DFT results

At the DFT (PBEsol) level, HfZrV2Ge2 (P4mm, no. 99) shows a density of states within about 0.4 eV of the Fermi energy of 0.476 states/eV per atom, a highest Gamma-point phonon wavenumber of the calculated cell of 318.2 cm^-1 and a mixing energy relative to HfVGe and ZrVGe in the P4/nmm structure of 0.498 meV/atom.

At the AM05 level, IrNiCuAl3 (P4mm) shows a density of states within about 0.4 eV of the Fermi energy of 0.265 states/eV per atom.